Simulation summary

According to rev-vdW-DF2, an ordered monolayer of the thiol C12H10S (R-SH → RS* + ½ H2, R = biphenyl-4-yl) on (111) face of bare copper (molecular coverage 3.64 nm⁻², 1 per periodic cell) (remark: this kind of calculation missed its lab check; without the metal adatoms that real thiolates bind) has a SAM thickness (uncoated surface's top atom to molecules' top atom, H atoms excluded) of 8.6 angstrom.